Computed values

formula & symmetry & method & result \\
\hline
disodium tetrahydrogen orthotellurate (Na2H4TeO6) & #15 & r2SCAN+rVV10 & hole density of states mass 26 m_e; effective density of valence states at 300 K 3.4e+21 per cm³; distance to the next valence band 0.00 eV \\
AgNbO(SeO3)2 & Cmcm & r2SCAN+rVV10 & hole density of states mass 8.9 m_e; effective density of valence states at 300 K 6.7e+20 per cm³; distance to the next valence band 0.00 eV \\
Sn4SF6 & #36 & r2SCAN+rVV10 & hole density of states mass 1.5 m_e; effective density of valence states at 300 K 4.7e+19 per cm³; distance to the next valence band 0.50 eV \\
RbH2SI & #51 & r2SCAN+rVV10 & hole density of states mass 2.9 m_e; effective density of valence states at 300 K 1.2e+20 per cm³; distance to the next valence band 0.00 eV \\
BiYBr6 & #5 & r2SCAN+rVV10 & hole density of states mass 4.8 m_e; effective density of valence states at 300 K 2.6e+20 per cm³; distance to the next valence band 0.19 eV \\
SnON & #12 & r2SCAN+rVV10 & hole density of states mass 2.4 m_e; effective density of valence states at 300 K 9.3e+19 per cm³; distance to the next valence band 0.58 eV \\
NpTe2Br2 & #12 & r2SCAN+rVV10 & hole density of states mass 4.0 m_e; effective density of valence states at 300 K 2e+20 per cm³; distance to the next valence band of its spin 0.19 eV \\
AlIrBr6 & C2 & r2SCAN+rVV10 & hole density of states mass 2.7 m_e; effective density of valence states at 300 K 1.1e+20 per cm³; distance to the next valence band 0.20 eV \\
NH4TiOF3 & #28 & r2SCAN+rVV10 & hole density of states mass 6.1 m_e; effective density of valence states at 300 K 3.8e+20 per cm³; distance to the next valence band 0.02 eV \\
PtGeF6 & #12 & r2SCAN+rVV10 & hole density of states mass 18 m_e; effective density of valence states at 300 K 1.9e+21 per cm³; distance to the next valence band 0.24 eV \\
CdC10N2H8I2 & #65 & r2SCAN+rVV10 & hole density of states mass 2.4 m_e; effective density of valence states at 300 K 9.6e+19 per cm³; distance to the next valence band 0.51 eV \\
BiTeO3I & #14 & r2SCAN+rVV10 & hole density of states mass 6.1 m_e; effective density of valence states at 300 K 3.8e+20 per cm³; distance to the next valence band 0.00 eV \\
ZrCoBr6 & #15 & r2SCAN+U+rVV10 & hole density of states mass 11 m_e; effective density of valence states at 300 K 8.9e+20 per cm³; distance to the next valence band of its spin 0.00 eV \\
AuO & #14 & r2SCAN+rVV10 & hole density of states mass 1.0 m_e; effective density of valence states at 300 K 2.6e+19 per cm³; distance to the next valence band 0.50 eV \\
palladium disulfide (PdS2) & #12 & r2SCAN+rVV10 & hole density of states mass 1.7 m_e; effective density of valence states at 300 K 5.3e+19 per cm³; distance to the next valence band 0.54 eV \\
Lu(OH)2Cl & Pnma & r2SCAN+rVV10 & hole density of states mass 2.4 m_e; effective density of valence states at 300 K 9.2e+19 per cm³; distance to the next valence band 0.00 eV \\